With r²SCAN, we obtain for HfFe3Ge2 (space group P63/mmc) a magnitude of the Ge quadrupole coupling constant of 18.3 MHz and a highest ν_NQR(Ge) of 3.05 MHz.
With r²SCAN, we obtain for KMgHBr2 (space group P4/mmm) an electron effective mass m* of 0.34 mₑ.
Calculations on CCTO (CaCu3Ti4O12) with r²SCAN yield a η_Q(Ti) of 0.00, a magnitude of the Ti quadrupole coupling constant of 4.27 MHz, a highest ν_NQR(Ti) of 0.916 MHz, a principal EFG component V_zz at the O site of 3.42 ×10²¹ V/m², a η_Q(O) of 0.93 and a magnitude of the O quadrupole coupling constant of 2.11 MHz.
Calculations on Na4AlSbO6 (space group C2) with r²SCAN yield an electron effective mass m_n* (density of states) of 0.42 mₑ, an electron effective density of states (Nc) at 300 K of 6.8e+18 cm⁻³, an energy separation between the two lowest conduction bands of 3.78 eV, an effective mass (holes) of 11 mₑ, a m_h* (DOS) of 20 mₑ and a hole effective density of states (Nv) at 300 K of 2.2e+21 cm⁻³.
With r2SCAN+rVV10, we obtain for PtTiS4 (space group P2/m) a minimum Pt–S interatomic distance of 2.39 angstrom and a minimum Ti–S interatomic distance of 2.43 angstrom.
With r2SCAN+rVV10 shifted to the HSE06 gap, we obtain for NH4Sc(NH3)F4 (space group C2) a static refractive index n(0) of 1.49, an electronic dielectric constant of 2.21, a refractive index at a wavelength of 589 nm of 1.50, a double refraction at long wavelengths of 0.032, a refractive-index anisotropy at 589 nm of 0.033 and a reciprocal dispersive power of 82.
With r²SCAN, we obtain for Ca8Cr3N8 (space group C2/m) a formation energy from the elements of -1.01 eV per atom.
Calculations on LiV3O6 (space group P1) with r2SCAN+U shifted to the HSE06 gap yield a computed absorption onset energy minus bandgap of 0.03 eV, a lowest photon energy with direct absorption coefficient α_dir ≥ 10 μm⁻¹ of 2.41 eV, an α_direct at λ = 589 nm of 0.00 per μm and an ideal solar cell efficiency η (thickness L = 0.5 μm, direct absorption) of 15.7 %.